{"formula": "RhCuAl₂ (0 1 0) surface", "sg": "No. 12", "case": "8.6 Å film", "xc": "DFT-PBEsol", "surface energy [J/m2]": 1.82}
{"formula": "V2ZnAl", "sg": "P4/mmm", "case": "(110) surface, 5.5 Å film", "xc": "DFT-PBE", "surface energy [J/m2]": 2.13}
{"formula": "PdInSn (11-20) surface", "sg": "No. 156", "case": "8.6 Å film", "xc": "DFT-PBE", "surface energy [J/m2]": 0.57}
{"formula": "fcc Ag (0 0 1) surface", "case": "10.3 Å film", "xc": "DFT-r2SCAN", "surface energy [J/m2]": 0.99, "experiment": "Ag (Fm-3m): mean surface energy = 1.14 J/m² (crystal-vapour)"}